crystal & symmetry & system & method & remark & result \\
\hline
monoclinic ZrO₂ & P2₁/c & La–Ta defect pair (LaZr–TaZr), charge -1, spin 1/2, about C1 symmetry, nucleus: Zr with 7 O at 2.05 to 2.27 Å, 3.41 Å from the atom with the most spin & DD-PBE0 on HSE06 geometries & hardly checked against measurements for such a metal; the isotropic part is numerically unsure by about 3 MHz; the isotropic part lacks core polarization & isotropic ⁹¹Zr hyperfine coupling a -13.0 MHz \\
Pbca-Hf₀.₅Zr₀.₅O₂ (011) surface & - & long axis a, with water at a chemical potential of -1.0 eV from a free molecule's energy at 0 K, lowest termination found & r2SCAN+rVV10 & not checked against measurements & water coverage 8.2 H2O per nm² \\
c-Si & - & Au–Sb defect pair (AuSi–SbSi), ground-state configuration in each charge state & HSE06 & the spin is unsure & lowest principal value of the elastic dipole (positive if it expands the crystal) (charge +1, Fermi level at the valence band top) 1.1 eV; middle principal value of the elastic dipole (positive if it expands the crystal) (charge +1, Fermi level at the valence band top) 9.5 eV; highest principal value of the elastic dipole (positive if it expands the crystal) (charge +1, Fermi level at the valence band top) 16.6 eV \\
baddeleyite-type HfO₂ & - & La–Nb defect pair (LaHf–NbHf), charge +2, spin 1, about C1 symmetry, nucleus: O with 2 Hf at 2.04 to 2.09 Å, 1 O at 2.09 Å and 1 La at 2.35 Å, 6.05 Å from the atom with the most spin & DD-PBE0 on HSE06 geometries & - & isotropic ¹⁷O hyperfine coupling a -27.8 MHz; axial ¹⁷O hyperfine coupling b (A∥ = a + 2b) -38.0 MHz; quadrupole coupling eQVzz/h of ¹⁷O -7.50 MHz; net spin on the atom (in its Voronoi cell) 0.456 electrons \\
amorphous phase of In-Ga-Zn-O with 1:3:2 cation stoichiometry & - & Zn atom (bonded to 4 O; 3.73 Å from the defect) at an O vacancy (charge 0; the missing O was bonded to 2 In and 1 Ga; nearest metals In at 1.3 Å, In at 1.8 Å, Ga at 2.9 Å, Zn at 3.3 Å and Zn at 3.5 Å) & r2SCAN & such values missed their lab check; a learned potential made the glass & quadrupole coupling C_Q of ⁶⁷Zn 28.1 MHz; field-gradient asymmetry η 0.64 \\
substitutional F on the O site in amorphous In-Zn-O (In:Zn = 1:1) & - & 3-fold O site, pre-defect distances 1.86/1.88 Å to Zn and 2.07 Å to In & HSE06 (relaxed in HSE06) & a learned potential made the glass; not checked against measurements; one site in one model & Fermi level, counted upwards from the conduction band minimum, at which the ion takes two electrons and parts into a neutral O vacancy and a distant ion (charge +1) 0.44 eV \\
amorphous In-Zn oxide (In:Zn = 2:1) & - & O atom (bonded to 3 In and 1 Zn; 2.59 Å from the defect) at interstitial H (charge +1; as a hydroxyl; nearest metals Zn at 2.4 Å, In at 2.8 Å, In at 2.8 Å, In at 2.9 Å and In at 3.2 Å) & r2SCAN & such values missed their lab check; a learned potential made the glass & quadrupole coupling C_Q of ¹⁷O 3.62 MHz; field-gradient asymmetry η 0.69 \\
single interstitial Ca atom in a-LaAlO₃ & - & q = +2, average of the lowest-energy sites of the cells & r2SCAN & this method missed its lab check; a learned potential made the glass & distance from Ca to its nearest atom 2.26 Å \\
the gas-phase dissociative ionization e⁻ + TiH(iPr)3 → Ti(iPr)3⁺ (rearranged) + H + 2 e⁻ & - & - & B2GP-PLYP-D3(BJ)//ωB97X-D3(BJ) & not checked against measurements & thermochemical threshold energy at 0 K 7.94 eV \\
amorphous Ga-Zn oxide (Ga:Zn = 1:5) & - & Zn atom (bonded to 4 O; 3.75 Å from the defect) at an O vacancy holding two H (charge +2; as one H on metal and a hydroxyl; the missing O was bonded to 2 Ga and 1 Zn; nearest metals Ga at 1.7 Å, Zn at 2.0 Å, Ga at 2.9 Å, Zn at 3.0 Å and Ga at 3.3 Å) & r2SCAN & such values missed their lab check; a learned potential made the glass & quadrupole coupling C_Q of ⁶⁷Zn 28.6 MHz; field-gradient asymmetry η 0.37 \\
hydroxylated α-Al2O3(0001), with 15.3 bridging OH per nm² & - & band of the O-H stretch of hydrogen-bonded OH bonded to two Al (the lower in wavenumber of 2 such; one mode per cell) at the reacting site before the step O-H* + O-Hf(OH)3* → (O)2Hf(OH)2* + H2O (earlier: HfCl4 binds at O-H and loses Cl as HCl, then H2O replaces the grafted group's Cl with OH, releasing HCl (three times)), 1.4 nm² cell & PBEsol & not checked against measurements & infrared intensity (per cell, field normal to the surface) 170 km/mol \\
model structure 2 for Si₃N₄ capped with SiO₂ & - & N atom (bonded to 3 Si at 1.73 to 1.77 Å; 3.2 Å from the defect's centre; 5.2 Å into the amorphous Si3N4 from the other interface) at a Si dangling bond (backed by three N) (charge -1; 5.4 Å into the amorphous Si3N4 from the interface) in a stack & r2SCAN ΔSCF on HSE06 geometries & atoms' shifts narrowly missed their lab check; one small model of the interface; the defect has rebonded away from its first site & core-level N 1s binding-energy shift (relative to the mean line inside the amorphous Si3N4 without the defect) 0.16 eV \\